Simulation summary

We ran HISS+SOC on an isolated sheet of ZrS2I2 in C2/m (1-layer slab) and found that its calculated smallest direct gap is 2.686 eV. When Pb6S2SeTe3 in C2 is calculated with HSE06, the calculated widest band gap in the vicinity of the Fermi level is 0.945 eV and the calculated E_LUMO − E_HOMO is 0.945 eV. When RuCuO4 in Pnc2 is calculated with TM, the density of electronic states g(E) within roughly 0.4 eV on either side of the Fermi level is 0.565 states/eV per atom. When Ti2NbWCo2 in I4/mmm is calculated with r2SCAN, the atomic volume is 14.3 Å3/atom. When the (001) face of TiAu2Zn2 in Cmcm (slab thickness = 4.3 Å) is calculated with r2SCAN, the nearest-neighbor distance averaged over all atoms is 2.550 angstrom, the extent of the slab's atomic coordinates along the surface normal is 3.463 angstrom and the shortest nearest-neighbor distance is 2.527 angstrom. When the (100) surface of TiNi8 in I4/mmm (3.7 Å film) is calculated with CHGNet 0.3.0 (machine-learned potential), the surface formation energy is 1.99 J/m^2. When FeRh2Al3 in P4/mmm is calculated with r2SCAN, the calculated bandgap is 0.00 eV. When tungsten incorporated on the molybdenum sublattice in Zr2MoCu in Fm-3m (1 out of 8) is calculated with PBEsol, the substitutional energy is 0.36 eV. We ran HSE12s on the (11-20) face of Nb3TiC2Ge2 in P3m1 (slab thickness = 7.9 Å) and found that its work function Φ is 3.96 eV. We ran PBEsol on Ga6PAs5 in C2 and found that its electron band mass is 0.04 m₀. When Sc19SbGe12 in P312 is calculated with HSE06, the density of electronic states g(E) within roughly 0.4 eV on either side of the Fermi level is 0.437 states/eV per atom. We ran HSE06 on the (10-10) surface of UHg2 in P6/mmm (8.8 Å film) and found that its work function Φ is 4.39 eV. We ran HSE06 on Hf3Zr3NiSb2 in P31m and found that its density of electronic states g(E) within roughly 0.4 eV on either side of the Fermi level is 0.483 states/eV per atom. When the (110) surface of TiVAl2 in P4/mmm (5.8 Å film) is calculated with r2SCAN (remark: doubtful), the net spin moment is 0.31 μB/atom. When antimony incorporated on the silicon sublattice in wurtz-kesterite Ag2ZnSiS4 (1 out of 4) is calculated with HSE06, the a is 6.502 angstrom, the cell parameter along the b axis is 6.713 angstrom, the lattice parameter c is 10.23 angstrom, the mean dopant-site bond length (CN = 4) is 2.481 angstrom and the change in cell volume per atom is 3.131 %. We ran PET-OMat-S (machine-learned potential) on a neutral tellurium-on-molybdenum antisite defect in WMoS3Te in R3m (54-atom cell, chemical potentials of the pure elements) (remark: doubtful: it includes the strain energy of another functional's geometry) and found that its E_form is 4.80 eV. When a neutral hafnium-on-scandium antisite defect in ScHf4In5 in P4/mmm (supercell size: 40 atoms) is calculated with r2SCAN+SOC, the density of electronic states g(E) within roughly 0.4 eV on either side of the Fermi level is 0.618 states/eV per atom. When BaAu2O2 in I4_1/amd is calculated with HSE06, the a is 6.074 angstrom and the lattice parameter c is 10.49 angstrom. When the (10-10) face of KFeMo2O8 in P-3m1 (slab thickness = 9.8 Å) is calculated with PBEsol+SOC, the maximum local spin moment is 2.911 μ_B and the maximum absolute local orbital moment is 0.033 μ_B. We ran PET-OMat-S (machine-learned potential) on the (010) surface of ZrTiMo2C4 in C2/m (4.6 Å film) and found that its surface formation energy is 2.82 J/m^2. When LaGaAl3 in I4mm is calculated with LDA (remark: doubtful: it includes the strain energy of another functional's geometry), the formation enthalpy is -0.44 eV atom⁻¹. When the (100) face of YScCr2O8 in I-4m2 (slab thickness = 6.9 Å) is calculated with PBEsol, the surface formation energy is 0.50 J/m^2. We ran r2SCAN+rVV10 on Be2Zn5S4Se3 in R3m and found that its calculated widest band gap in the vicinity of the Fermi level is 2.510 eV and its calculated E_LUMO − E_HOMO is 2.510 eV. When P substituting for Te in Cu3NiTe4 in P-43m (1 in 16) is calculated with PBEsol, the substitutional energy is 0.21 eV. We ran PET-OMAD-S+D3(BJ) (machine-learned potential) on BeCd4Se2S3 in C2 and found that its formation enthalpy is -0.66 eV atom⁻¹. When neutral interstitial oxygen in Ga6N5Sb in Pm (supercell size: 24 atoms) is calculated with r2SCAN, the maximum host-atom displacement Δr_max is 0.212 angstrom. We ran r2SCAN on the (110) face of Tl2Cu2GeTe4 in Fmm2 (slab thickness = 12.4 Å) and found that its calculated bandgap is 0.77 eV. We ran mBEEF on the (100) surface of Ir3Co in I4/mmm (7.5 Å film) and found that its density of electronic states g(E) within roughly 0.2 eV on either side of the Fermi level is 1.159 states/eV per atom, its spin polarization around the Fermi energy is -9.70 % and its maximum local spin moment is 2.078 μ_B. When YCuBC in P4/nmm is calculated with r2SCAN, the a is 3.573 angstrom and the lattice parameter c is 7.891 angstrom. We ran mBEEF on the (11-20) surface of InB3N4 in P3m1 (6.9 Å film) (remark: doubtful: it includes the strain energy of another functional's geometry) and found that its surface formation energy is -1.00 J/m^2. We ran LDA on a neutral gallium-on-phosphorus antisite defect (next to 2 Ga and 2 In) in InGa6P2As5 in Cm (28-atom cell, chemical potentials of the pure elements) (remark: doubtful: it includes the strain energy of another functional's geometry) and found that its E_form is 1.94 eV. When a neutral missing silver atom in AgTeF6 in Fm-3m (32-atom cell, chemical potentials of the pure elements) is calculated with r2SCAN-L (remark: doubtful: it includes the strain energy of another functional's geometry), the E_form is 1.06 eV.